CuPd6AuSn4 [P-3m1], (10-10) surface, 7.8 Å film by HSE06 (remark: doubtful) -> electronic DOS in a window of about ±0.2 eV centered on the Fermi energy 0.344 states/eV per atom
tetragonal MgSc2Ir [P4/mmm], (110) surface plane, d_slab = 4.4 Å by PBEsol -> electronic DOS in a window of about ±0.2 eV centered on the Fermi energy 0.980 states/eV per atom